At the r²SCAN level, TaNb2C3 in Cm shows a C-site bond length averaged over the 6 nearest neighbours of 2.272 Å.
According to GGA-PBE, Ti5SnC6 in C2/m has a C-site bond length averaged over the 6 nearest neighbours of 2.207 Å.